DFT results

Rh1 Y1 Zn3 (P2₁/m, no. 11) / r²SCAN / plasma energy ħω_p 3.49 eV / r.m.s. Fermi speed 4.31 ×10⁵ m/s / ρ_0λ product 18.4 ×10⁻¹⁶ Ω m² / ħω_p,min 3.08 eV / max. plasma freq. 4.00 eV / electrical resistivity times electron mean free path (ρ·λ) for transport along the best axis 14.4 ×10⁻¹⁶ Ω m²
Ca1 Nb3 O8 (Cm, no. 8) / r²SCAN / V_zz(Ca) -1.27 ×10²¹ V/m² / Ca-site field-gradient asymmetry parameter 0.72 / Ca quadrupolar coupling constant C_Q (absolute value) 1.25 MHz / max. NQR freq. (Ca) 0.253 MHz
Ba3 Np1 S6 (R3̄c, no. 167) / r2SCAN+rVV10 / S quadrupolar coupling constant C_Q (absolute value) 2.85 MHz / max. NQR freq. (S) 1.64 MHz
Cu2 La3 Y1 (Pmc2₁, no. 26) / r²SCAN / L* value 84 / color coordinate a* -3 / b* (CIELAB color) 6 / chroma in the CIE L*a*b* colour space 7
RbMgRu2O8 (P-3) / r²SCAN / formation energy per atom -1.36 eV atom⁻¹
WMoB2 (Pmc21) / r²SCAN / density of states at the Fermi energy 0.46 per eV per atom
Fe5RhPd4 (P4/mmm) / r²SCAN / Fe–Rh nearest-neighbor distance 2.59 angstrom / Fe–Pd nearest-neighbor distance 2.67 angstrom
Sr2NbN3 (C2/c) / r²SCAN / V_zz(Sr) -8.84 ×10²¹ V/m² / Sr-site field-gradient asymmetry parameter 0.62 / Sr quadrupolar coupling constant C_Q (absolute value) 65.2 MHz / max. NQR freq. (Sr) 10.5 MHz / V_zz(Nb) 9.36 ×10²¹ V/m² / Nb-site field-gradient asymmetry parameter 0.05
Ac1 K1 Po2 (R3̄m, no. 166) / r2SCAN shifted to the HSE06 gap + spin-orbit coupling / n_∞ 2.60 / ε_∞ 6.76 / real part of the complex refractive index at 589 nm 3.36 / double refraction at long wavelengths 0.186 / birefringence at 589 nm 0.574 / direct absorption onset at α = 1 μm⁻¹ 1.95 eV
Ni3Ti2Te3O16 (Cm) / r2SCAN+U shifted to the HSE06 gap / n_∞ 2.02 / ε_∞ 4.09 / real part of the complex refractive index at 589 nm 2.08 / double refraction at long wavelengths 0.112 / birefringence at 589 nm 0.116 / direct absorption onset at α = 1 μm⁻¹ 3.19 eV
Ba3 O14 P2 Te1 Zn3 (P321, no. 150) / r²SCAN / calculated minimum vertical gap between the valence and conduction bands 3.84 eV / calculated band gap including spin-orbit coupling 3.74 eV
Ga1 Ni1 Sr1 Zn2 (P4/mmm, no. 123) / r²SCAN / n(Ni 3d) per atom summed over filled states 9.0 / normalized first moment of the occupied Ni 3d projected density of states about E_F -2.45 eV / n(Zn 3d) per atom summed over filled states 10 / normalized first moment of the occupied Zn 3d projected density of states about E_F -7.43 eV / n(Ga 4s) per atom summed over filled states 1.5 / normalized first moment of the occupied Ga 4s projected density of states about E_F -6.43 eV